Simulation summary

half-Heusler LiInSi | r2SCAN with the gap of HSE06, with independent particles | optical constant k of the film at 365 nm: 2.96 | thin-film refractive index (n) at λ = 365 nm: 4.48
CuPtO2 in Pmmm | r2SCAN+U, with independent particles | optical constant k of the film at 365 nm: 0.48 | thin-film refractive index (n) at λ = 365 nm: 2.07
Ti4Ru7As6 in Im-3m | r2SCAN, with independent particles | optical constant k of the film at 365 nm: 3.24 | thin-film refractive index (n) at λ = 365 nm: 3.00
AgSi2SbAs2 in Cmc2_1 | r2SCAN with the gap of HSE06, with independent particles | optical constant k of the film at 365 nm: 2.35 | thin-film refractive index (n) at λ = 365 nm: 3.72
SrGe3Si4 in R-3m | r2SCAN, with independent particles | optical constant k of the film at 365 nm: 2.35 | thin-film refractive index (n) at λ = 365 nm: 4.34
TaAlSi in Cmcm | r2SCAN+D4, with independent particles | optical constant k of the film at 365 nm: 2.78 | thin-film refractive index (n) at λ = 365 nm: 4.01
SrRhAl4Si2 in R-3m | r2SCAN, with independent particles | optical constant k of the film at 365 nm: 2.50 | thin-film refractive index (n) at λ = 365 nm: 2.45
FeRh15O24 in Pc | r2SCAN+U with the gap of HSE06, with independent particles | optical constant k of the film at 365 nm: 1.93 | thin-film refractive index (n) at λ = 365 nm: 4.09
Os2TiAl in P4/mmm | r2SCAN, with independent particles | optical constant k of the film at 365 nm: 3.05 | thin-film refractive index (n) at λ = 365 nm: 3.96
NaLaAl3Si5 in P3m1 | r2SCAN, with independent particles | optical constant k of the film at 365 nm: 2.57 | thin-film refractive index (n) at λ = 365 nm: 3.49
Li2In2AlGe2As in Cc | r2SCAN with the gap of HSE06, with independent particles | optical constant k of the film at 365 nm: 2.50 | thin-film refractive index (n) at λ = 365 nm: 4.10
Rh11VO18 in P3 | r2SCAN+U with the gap of HSE06, with independent particles | optical constant k of the film at 365 nm: 1.65 | thin-film refractive index (n) at λ = 365 nm: 4.13
delafossite CuRhO2 | r2SCAN+U with the gap of HSE06, with independent particles | optical constant k of the film at 365 nm: 0.55 | thin-film refractive index (n) at λ = 365 nm: 3.48
ScHf4Ir3Pt2Sn2Bi2Te in Imm2 | r2SCAN with the gap of HSE06, with independent particles | optical constant k of the film at 365 nm: 2.54 | thin-film refractive index (n) at λ = 365 nm: 4.00
NiSi5P4 in I-4 | r2SCAN with the gap of HSE06, with independent particles | optical constant k of the film at 365 nm: 2.53 | thin-film refractive index (n) at λ = 365 nm: 3.50
half-Heusler ScNiBi | r2SCAN with the gap of HSE06, with independent particles | optical constant k of the film at 365 nm: 2.31 | thin-film refractive index (n) at λ = 365 nm: 3.31
Dy4PbSb3 in Pm-3m | r2SCAN, with independent particles | optical constant k of the film at 365 nm: 1.90 | thin-film refractive index (n) at λ = 365 nm: 2.86
Zr2NiOsSb2 in P-4m2 | r2SCAN with the gap of HSE06, with independent particles | optical constant k of the film at 365 nm: 2.95 | thin-film refractive index (n) at λ = 365 nm: 3.96
Ru2ZrSi in Fm-3m | r2SCAN with the gap of HSE06, with independent particles | optical constant k of the film at 365 nm: 1.84 | thin-film refractive index (n) at λ = 365 nm: 4.10
Pa4Ru7As6 in Im-3m | r2SCAN, with independent particles | optical constant k of the film at 365 nm: 3.07 | thin-film refractive index (n) at λ = 365 nm: 3.15
MgNi3O7 in P-1 | r2SCAN, with independent particles | optical constant k of the film at 365 nm: 2.57 | thin-film refractive index (n) at λ = 365 nm: 2.63
PdSiSe in Pca2_1 | r2SCAN+rVV10 with the gap of HSE06, with independent particles | optical constant k of the film at 365 nm: 3.02 | thin-film refractive index (n) at λ = 365 nm: 3.52
Cu2HgSiSe3S in Cm | r2SCAN with the gap of HSE06, with independent particles | optical constant k of the film at 365 nm: 0.71 | thin-film refractive index (n) at λ = 365 nm: 3.11
Sc6In2O in Fm-3m | r2SCAN, with independent particles | optical constant k of the film at 365 nm: 1.80 | thin-film refractive index (n) at λ = 365 nm: 2.08